When Ag3Pd (Pm-3m) is calculated with DFT (PBE) (remark: doubtful: it includes the strain energy of another functional's geometry), the mixing energy relative to Ag and Pd in the Fm-3m structure is -55.22 meV per atom. When AgPd3 (Pm-3m) is calculated with EAM (force field), the mixing energy relative to Ag and Pd in the Fm-3m structure is 55.25 meV per atom. We ran revTPSS on L10 AgPd (P4/mmm) (remark: doubtful: it includes the strain energy of another functional's geometry) and found that its mixing energy relative to Ag and Pd in the Fm-3m structure is -36.15 meV per atom.